First-principles data

Task: estimate the r2SCAN+D4 result for arsenic (P6₃/mmc, #194).
Answer: D_calc 4.15 g/cm^3 and energy above the convex hull of competing phases 40 meV atom⁻¹
Measurements on As (trigonal, R-3m) find a density of 5.7 g/cm³ (298 K).

Task: estimate the r²SCAN result for AuIn₂La (I4/mmm, #139).
Answer: magnetization M 0.00 Bohr magnetons per atom

Task: estimate the r²SCAN result for the (023) face of Al₇GaN₈ (Cm, #8).
Answer: surface energy per unit area 2.44 J/m²

Q: What does r²SCAN give for GeO₅SnSr (C2/c, #15)?
A: The D_calc is 5.49 g/cm^3, the energy above the convex hull of competing phases is -21 meV atom⁻¹ and the cohesion energy is 5.15 eV atom⁻¹.

Task: estimate the Boltzmann equation in r2SCAN+rVV10 result for AlBa₂LiSi₂ (Ibam, #72) (remark: without scattering by electrons; metallic, and in good metals electrons carry most of the heat; the lattice part leaves out scattering by electrons, so may be too high).
Answer: anisotropy factor κ_lat(max)/κ_lat(min) at room temperature from the BTE with the r2SCAN meta-GGA 2.01, lowest principal lattice thermal conductivity at room temperature from the phonon Boltzmann equation with r2SCAN force constants 2.43 W/mK and average lattice thermal conductivity at room temperature (r2SCAN+rVV10) 3.93 W/mK

Q: What does r²SCAN give for the (110) surface of AgCuZnSiTe4 (I-4)?
A: The surface energy per unit area is 0.47 J/m².

Task: estimate the HSE06 result for Cl₆IrTl₃ (P2₁/c, #14).
Answer: theoretical smallest valence-to-conduction band separation at the same k-point 2.72 eV

Task: estimate the r2SCAN+U result for the (101) face of Fe₂GeO₅ (P1̄, #2).
Answer: surface energy per unit area 1.09 J/m²

Q: What does r²SCAN give for Hf4SiC2 (Cmcm)?
A: The E_form is -0.90 eV atom⁻¹.

Q: What does r²SCAN give for Al₅BaPd₂ (P4mm, #99)?
A: The E_form is -0.54 eV atom⁻¹.

Task: estimate the r2SCAN+rVV10 result for F₇PaRb₂ (C2/c, #15).
Answer: maximum zone-center phonon frequency without the nonanalytic correction 547 cm⁻¹, scattering efficiency S of the strongest band at Raman shifts from 120 to 400 cm⁻¹ 12.2 10⁻⁹ per cm and steradian, area of the dominant Raman band in the 120–400 cm⁻¹ window normalised to the whole-spectrum area 7 % and total Raman dS/dΩ (non-LO modes, 120–400 cm⁻¹) 74.1 10⁻⁹ per cm and steradian

Q: What does r2SCAN with independent particles and r2SCANh's gap, where absorption reaches 1 per μm give for mullite-type Bi₂Ga₄O₉ (gap: own, wavelength: 580, thickness: 500) (remark: by direct transitions alone, 0.28 eV above the indirect gap)?
A: The optical absorption edge taken at α = 1 μm⁻¹ is 4.47 eV.

Q: What does r2SCAN+U give for Mn₃Ni₂O₈ (C2/m, #12)?
A: The average volume per atom is 10.0 Å^3/atom.

Q: What does r²SCAN give for InN₄PZn₂ (Pmn2₁, #31) (remark: without LO-TO splitting)?
A: The highest phonon wavenumber at q = 0 (without LO–TO splitting) is 899 cm⁻¹.

Q: What does r²SCAN give for the (110) face of Co₃Fe₈ (C2/m, #12)?
A: The surface energy per unit area is 2.84 J/m².

Q: What does r2SCAN+rVV10 give for the (103) surface of Ta2Cr (I4/mmm)?
A: The surface energy per unit area is 3.03 J/m².

Task: estimate the HSE06 with spin-orbit coupling where it matters, at 300 K result for chalcopyrite silver gallium telluride.
Answer: hole density-of-states effective mass (HSE06) 0.36 m_e

Task: estimate the r²SCAN result for the (0001) face of AsKMgO₄ (R3̄, #148).
Answer: IP 5.44 eV

Q: What does AMSET without the carriers' screening of phonons (r2SCAN's bands fitted to HSE06's, with spin-orbit coupling) give for NaGaO2 (Pna21)?
A: The fraction of electron scattering due to polar phonons in the pure crystal at 600 K is 89 %, the AMSET n-type PF_best/PF_worst at 600 K and the optimal doping for the best axis is 1.0, the AMSET power factor at 600 K and optimal electron doping along the most favourable axis is 1.7 μW/(cm K²), the n-type electrical conductivity from AMSET at a carrier density of 10¹⁹ cm⁻³ and T = 600 K is 22 S/cm and the μ_e (n = 10¹⁹ cm⁻³, 600 K, AMSET) is 14 cm2/V·s.

Task: estimate the r2SCAN+rVV10 result for La₃SSb₂ (P3̄m1, #164).
Answer: magnetization M 0.00 Bohr magnetons per atom

Q: What does linear response in PBEsol give for Mg₂Pd₃Sc₃ (P6₃/mcm, #193)?
A: The total EPC strength is 0.55.

Q: What does r2SCAN with the gap of HSE06, with independent particles give for Al₂O₅V (Cmcm, #63)?
A: The thin-film extinction coefficient (k) at λ = 248 nm is 0.22 and the film refractive index at 248 nm is 2.40.

Q: What does r²SCAN give for the (102) face of Al₃Pd₂Ti (P4/mmm, #123)?
A: The surface energy per unit area is 1.67 J/m².

Q: What does r²SCAN give for Ca₂NbO₆Y (P2₁/c, #14)?
A: The κ_L along a at room temperature (BTE, r2SCAN) is 2.58 W/mK, the b-axis κ_l at room temperature obtained by solving the BTE with the r²SCAN functional is 2.72 W/mK, the c-axis phonon thermal conductivity κ_ph at room temperature (Boltzmann transport equation, r²SCAN meta-GGA) is 2.69 W/mK, the phonon mean free path at 50% cumulative lattice thermal conductivity at room temperature (BTE, r2SCAN) is 14.2 nm, the Tr(κ_L)/3 of the isotopically pure material at room temperature (BTE, r2SCAN functional) is 2.74 W/mK and the four-phonon contribution to the total scattering rate of heat-carrying phonons at room temperature (BTE, r2SCAN) is 20.1 %.

Q: What does r2SCAN+rVV10, for the best-conducting or the mean polarisation give for Ta4N5 (I4/m)?
A: The threshold energy for interband transitions to give ε″ = 1 (most conductive or averaged polarisation) is 0.82 eV and the energy of the first plasmon for the polarisation of highest conductivity or averaged over polarisations is 3.04 eV.

Task: estimate the r²SCAN result for the (211) face of Co₂InNd₂ (P4/mbm, #127).
Answer: surface energy per unit area 1.11 J/m²

Q: What does r²SCAN give for GaLuO₃ (P6₃cm, #185)?
A: The conduction-band density of states effective mass is 0.37 m_e, the hole density-of-states effective mass is 11.10 m_e, the minimum CB to CB+1 separation ΔE_min around the CBM is 1.07 eV, the electron effective mass in the lightest direction is 0.37 m_e, the maximum directional electron effective mass is 0.41 m_e and the magnitude of the exchange splitting of the conduction band edge is 0.00 eV.

Q: What does vdW-DF-cx give for S₄Sc₃ (R3m, #160)?
A: The average volume per atom is 19.8 Å^3/atom.

Q: What does r²SCAN give for the (120) face of MgSeTeZn (Pca2₁, #29)?
A: The surface energy per unit area is 0.36 J/m².

Task: estimate the r2SCAN+U result for CaFeO₆Te (C2, #5).
Answer: shear modulus 51 GPa and tensile modulus 131 GPa

Q: What does r²SCAN give for CaCrLaO₆Ti (Cm, #8)?
A: The average volume per atom is 11.5 Å^3/atom.

Q: What does HSE06 give for Ba₄GeP₄ (P4̄3n, #218)?
A: The theoretical E_g is 1.67 eV.